crystal	symmetry	case	functional	remark	calculated band gap Eg [eV]
Rb2CdCl2Br2	I4/mmm	-	BEEF-vdW	-	2.95
ZrCrGe	P-62m	(10-10) surface, 17.5 Å film	WC	-	0.00
SrAuZn	Pnma	-	DFT-HSE06	-	0.00
SrCrMn2F8	Cmmm	-	HSEsol	not the ground state	2.73